Computed values

HISS run on one N atom replacing O in the vicinity of the bixbyite-type In2O3(001)/amorphous Al2O3 interface, depth into In2O3 (bixbyite) from interface 1: 2.5 Å (remark: one site in one model; shallow levels aren't counted) finished: energetically favored charge state for a Fermi energy at the top of the bixbyite In2O3 valence band = 3 e, charge state of lowest formation energy with E_F at the CBM of In2O3 in the bixbyite structure = -1 e